Calculated properties

## half-Heusler YbPdBi(110) surface, 4.7 Å thick
DFT-HSE06 results
remark: doubtful: it includes the strain energy of another functional's geometry
specific surface energy: 0.72 J/m²

## MnRhNiGa (F-43m), neutral Va(Mn), 32-site supercell
DFT-r2SCAN results
DOS within ~0.4 eV of EF: 0.319 states/eV per atom
spin polarization ratio near the Fermi energy: 24.98 %
total magnetization of the cell: 34.1 μ_B
highest spin moment of any atom: 3.852 μ_B

## Lu2Zr2O7(010) surface (C2/m), 9.2 Å thick
HISS results
E_vac − E_VBM: 7.70 eV

## delafossite AgInO2, Ca(In), 1 of 7 replaced
DFT-r2SCAN results
length of lattice vector a: 3.308 Å
cell length c: 18.85 Å
average distance from the dopant site to its 6 nearest neighbors: 2.319 Å
lattice volume change on a per-atom basis: 0.914 %